intrinsic stacking fault on (1 1 1) with displacement vector 1/6[1 1 -2] in fcc Rh
functional: DFT-r2SCAN
remark: not checked against measurements
stacking fault energy: 0.253 J/m²